{"formula": "AgRhGeS4", "sg": "Imma", "xc": "r²SCAN shifted to the HSE06 gap", "calculated absorption edge offset above Eg [eV]": 0.14, "photon energy at which the direct absorption coefficient reaches 10 μm⁻¹ [eV]": 2.14, "589 nm absorption coefficient due to k-conserving transitions [per μm]": 9.3, "η_max of an ideal 0.5 μm thick solar cell (direct transitions only) [%]": 26.3}
{"formula": "CeHo₃S₆", "sg": "P2₁/m", "xc": "r²SCAN shifted to the HSE06 gap", "remark": "4f levels left out", "calculated absorption edge offset above Eg [eV]": 0.07, "photon energy at which the direct absorption coefficient reaches 10 μm⁻¹ [eV]": 4.00, "589 nm absorption coefficient due to k-conserving transitions [per μm]": 0.91, "η_max of an ideal 0.5 μm thick solar cell (direct transitions only) [%]": 15.9}